Computed values

compound	space group	case	theory	remark	computed smallest direct gap [eV]	measured
AgLiIn2Se4	I-4	on the lattice of NaLiIn2Se4	DD-r²SCANH	-	2.015	-
trigonal CdSe	P3121	-	HSE06 hybrid DFT	doubtful: the cell's symmetry or starting geometry may have kept it from a lower structure	1.211	CdSe (hexagonal, P63mc): band gap = 1.74 eV
3R-MoS2	-	at 2 GPa	DD-RSH-CAM	-	2.215	-
tetragonal InGaAl2N4	P-42m	+2.4% biaxial strain in the (110) plane	HSE06 hybrid DFT	-	2.735	-
tetragonal MgHgSn2P4	I-4	-	HSE06 hybrid DFT	-	1.313	-
hexagonal RbAgS	P-6m2	-	HSE06 hybrid DFT	-	1.376	-
BaAg2SiSTe3	Cm	-	BEEF-vdW	-	0.957	-
β-Si3N4	-	at 3 GPa	HSE06 hybrid DFT	-	6.089	Si3N4 (c (cubic), Fd-3m) at ambient pressure: band gap = 4.8 eV
rhombohedral RbLaAu2Br6	R3	on the lattice of RbLaIn2Br6	GW (G₀W₀@HSE06)	-	4.098	-
orthorhombic Cs2PdTe2	Immm	-	DD-r²SCANH	-	2.329	-
β-Ge3N4	P63/m	at 10 GPa	HSE06 hybrid DFT	-	4.346	-
monoclinic ZrS3	P21/m	+3% uniaxial strain along [010]	HISS+SOC	-	2.595	unstrained ZrS3 (ZrSe3 type, P21/m): smallest direct gap = 2.57 eV (single crystal, E perpendicular to b, optical absorption)